formula; system; functional; remark; result
adsorbate-free In0.5Ga0.5As(110); "etch step (*As)2(*AsBr)InBr → the surface without it + InBr(g) (InBr leaving; once the site has reacted with 1 Br2), 1.46 nm² slab cell"; r²SCAN+rVV10; "it's only for a move to another site; the alloy is an ordered stand-in; the saddle may be that of another motion"; zero-point correction to the activation barrier -0.04 eV
β-Si3N4(0001) with 6.0 NH2 and 6.0 NH per nm²; "reaction N-H* + Ni(iPr-amd)2 → N-Ni(iPr-amd)* + HiPr-amd (first ligand exchange; iPr-amd = N,N'-diisopropylacetamidinato), 1.50 nm² cell"; r²SCAN+rVV10; -; "zero-point correction to the activation barrier (from the adsorbed state) -0.16 eV; zero-point correction to the transition-state energy (relative to the separated reactants) -0.12 eV; zero-point correction to the adsorption energy before reaction 0.04 eV; zero-point correction to the reaction energy (from the separated reactants to the separated products) 0.01 eV"
α-cristobalite SiO2(101) with 4.9 single Si-OH groups per nm²; "reaction O-BiCl2* + Sb(SiMe3)3 → O-BiCl(Sb(SiMe3)2)* + SiMe3Cl (ligand swap with a co-reactant; following O-H* + BiCl3 → O-BiCl2* + HCl; the grafted Bi is bonded to one O of the surface), in-plane supercell area 1.63 nm²"; r²SCAN+rVV10; -; "zero-point correction to the activation barrier (from the adsorbed state) 0.00 eV; zero-point correction to the transition-state energy (relative to the separated reactants) 0.01 eV; zero-point correction to the adsorption energy before reaction 0.01 eV; zero-point correction to the reaction energy (from the separated reactants to the separated products) -0.01 eV"
clean GaP(110); "reaction H2O(g) → OH* + H* (dissociative adsorption; OH goes to the Ga atom and H to the P atom) at two bonded surface atoms (bare Ga and bare P), 1.25 nm² cell"; r²SCAN+rVV10; -; "zero-point correction to the activation barrier (from the adsorbed state) -0.16 eV; zero-point correction to the transition-state energy (relative to the separated reactants) -0.06 eV; zero-point correction to the adsorption energy before reaction 0.10 eV; zero-point correction to the reaction energy (from the separated reactants to the product) 0.00 eV"
GaAs(110):OH,H (one OH per top Ga, one H per top As); etch step *Ga + *OH + HCl(g) + H2O(g) → *Ga-Cl + H2O(g) + H2O(g) (HCl turning OH into H2O, with H2O as the proton's relay), 1.35 nm² slab cell; r²SCAN+rVV10; "the saddle covers only a later part of the step; the saddle may be that of another motion; the surface is metastable, as it has a lower form"; "zero-point correction to the activation barrier (from the start of the path) 0.01 eV; zero-point correction to the transition-state energy (relative to the separated reactants) 0.22 eV"
(-111) crystal plane of beta-phase ZrF4, as a surface; ligand transfer F* + Al(C2H5)3 → C2H5* + AlF(C2H5)2, which hands C2H5 to a top Zr atom (originally bonded to 6 F), 1.80 nm² slab cell; r²SCAN+rVV10; -; "zero-point correction to the activation barrier (from the adsorbed state) -0.02 eV; zero-point correction to the transition-state energy (relative to the separated reactants) 0.01 eV; zero-point correction to the adsorption energy before reaction 0.03 eV; zero-point correction to the reaction energy (from the separated reactants to the separated products) 0.00 eV"
Si(100)-(2×1) passivated with one I per dimer atom (two per dimer); etch step (*Si)2(*SiI)SiI + I2(g) → (*Si)2SiI2 + *SiI2 (I2 breaking the Si-Si dimer bond), 1.18 nm² slab cell; r²SCAN+rVV10; "includes the strain of a crowded layer; other bonds change too"; "zero-point correction to the activation barrier (from the adsorbed state) -0.02 eV; zero-point correction to the transition-state energy (relative to the separated reactants) -0.02 eV"
4H-SiC(0001) surface with each topmost Si atom terminated by one H atom; "etch step (*C)SiF3 + HF(g) → *CH + SiF4(g) (HF breaking the last Si-C back bond; once the site has reacted with 2 HF), A_cell = 0.98 nm²"; r²SCAN+rVV10; "on the hexagonally stacked one of this polytype's two terraces; other bonds change too; the saddle covers only a later part of the step"; "zero-point correction to the activation barrier (from the adsorbed state) -0.10 eV; zero-point correction to the transition-state energy (relative to the separated reactants) -0.05 eV"
non-crystalline Si2N2O with functional groups at areal densities of 1.7 nm⁻² (NH2), 3.4 nm⁻² (OH) and 3.4 nm⁻² (NH); etch step (*N)(*O)2Si(OH) + H2O(g) → (*N)(*O)Si(OH)2 + *OH (H2O breaking the Si-O back bond), initial d(Si-O) = 1.62, 1.63, 1.63 Å and d(Si-N) = 1.71 Å at the reacting Si, 1.63 Å bond broken, cell area 1.18 nm²; r²SCAN+rVV10; "one patch of a glass that a learned potential made; one site of one small amorphous model; the surface is metastable, as it has a lower form"; "zero-point correction to the activation barrier (from the adsorbed state) -0.11 eV; zero-point correction to the transition-state energy (relative to the separated reactants) 0.03 eV; zero-point correction to the adsorption energy before reaction 0.14 eV"
Si0.5Ge0.5(100) 2×1 with a single Cl bonded to each dimer atom; "etch step (*Ge)(*Si)GeCl2 + Cl(g) → (*Si)GeCl3 + *Ge• (Cl• breaking the Ge-Ge back bond; once the site has reacted with 1 Cl2), at a site where one Ge atom starts bonded to Cl at 2.18, Cl at 2.27, Si at 2.44, Ge at 2.53 Å, 1.22 nm² cell"; r²SCAN+rVV10; "includes the strain of a crowded layer; one random arrangement of the alloy; the saddle may be that of another motion"; zero-point correction to the activation barrier (from the adsorbed state) 0.00 eV
H/GaN(000-1); reaction GaCl(g) + H* → GaHCl* (insertion in a surface bond) at a surface N atom, 3/4 ML H, 1.05 nm² supercell; r²SCAN+rVV10; -; "zero-point correction to the activation barrier (from the adsorbed state) -0.17 eV; zero-point correction to the transition-state energy (relative to the separated reactants) -0.15 eV; zero-point correction to the adsorption energy before reaction 0.02 eV; zero-point correction to the reaction energy (from the separated reactants to the product) -0.08 eV"
Ge(001)-(2×1) with no spectator adsorbates around the reaction site; "reaction SbH2* → SbH* + H* (decomposition of an adsorbed fragment; the group's H moves to a surface Ge atom that is bonded to its site, and its Sb atom bonds to a surface Ge atom that is bonded to its site) at neighbouring atoms of two dimers in one row (Ge-SbH2 and Ge-H), in-plane supercell area 2.56 nm²"; r²SCAN+rVV10; -; zero-point correction to the activation barrier 0.00 eV
pristine (010) facet of β-phase Ga2O3; etch step PF3(g) → F (on 2 Ga) + PF2 (on 1 Ga and 1 O), with the surface's Ga-O parted (PF3 breaking its P-F bond), A_cell = 1.37 nm²; r²SCAN+rVV10; "the path starts from an adduct; the saddle covers only a later part of the step; the surface is metastable, as it has a lower form"; zero-point correction to the activation barrier (from the adsorbed state) -0.01 eV
HfF4 surface with (100) orientation; "ligand transfer F* + SiCl4 → Cl* + SiFCl3, which hands Cl to a top Hf atom (originally bonded to 6 F; already with 2 Cl in place of as many F), 1.52 nm² slab cell"; r²SCAN+rVV10; -; "zero-point correction to the activation barrier (from the adsorbed state) 0.01 eV; zero-point correction to the transition-state energy (relative to the separated reactants) 0.02 eV; zero-point correction to the adsorption energy before reaction 0.01 eV"
unpassivated, adsorbate-free Ge(001) surface, 2×1; "reaction AsH2C(CH3)3(g) → AsHC(CH3)3* + H* (dissociative adsorption; AsHC(CH3)3 goes to the Ge atom and H to the Sn atom) at neighbouring atoms of two dimers in one row (bare Ge and bare Sn), in-plane supercell area 2.56 nm²"; r²SCAN+rVV10; -; "zero-point correction to the activation barrier (from the adsorbed state) -0.11 eV; zero-point correction to the transition-state energy (relative to the separated reactants) -0.08 eV; zero-point correction to the adsorption energy before reaction 0.02 eV; zero-point correction to the reaction energy (from the separated reactants to the product) -0.03 eV"
otherwise clean GaSb(110) surface; reaction CH3* + H* → CH4(g) (recombinative desorption) at two top atoms that face each other across a trough (Ga-CH3 and Sb-H), in-plane supercell area 1.58 nm²; r²SCAN+rVV10; -; "zero-point correction to the activation barrier -0.05 eV; zero-point correction to the reaction energy (to the separated products) 0.06 eV"
hydroxylated monoclinic HfO2(-111) with 2.3 terminal OH, 2.3 bridging OH and 2.3 H2O per nm²; reaction O-H* + Zr(NMe2)4 → O-Zr(NMe2)3* + HNMe2 (first ligand exchange), in-plane supercell area 1.31 nm²; r²SCAN+rVV10; other bonds change too; "zero-point correction to the activation barrier (from the adsorbed state) -0.04 eV; zero-point correction to the transition-state energy (relative to the separated reactants) -0.04 eV; zero-point correction to the adsorption energy before reaction 0.01 eV; zero-point correction to the reaction energy (from the separated reactants to the separated products) 0.00 eV"
CuCl(110); ligand transfer Cl* + Hdmae → dmae* + HCl (dmae = 2-dimethylaminoethoxide), which hands dmae to a top Cu atom (originally bonded to 3 Cl), 1.60 nm² cell; r²SCAN+rVV10; "other bonds change too; the saddle may be that of another motion; the whole slab distorted, so it may not be the real surface"; zero-point correction to the activation barrier (from the adsorbed state) -0.12 eV
fluorinated wurtzite ZnO(10-10), with 11.9 F per nm²; etch step HF(g) → F (on 3 Zn) + H (on 1 O), with the surface's O-Zn parted (HF splitting its H-F bond, starting over Zn and O), 1.34 nm² cell; r²SCAN+rVV10; "the saddle covers only a later part of the step; the surface is metastable, as it has a lower form"; "zero-point correction to the activation barrier (from the start of the path) 0.01 eV; zero-point correction to the transition-state energy (relative to the separated reactants) 0.08 eV"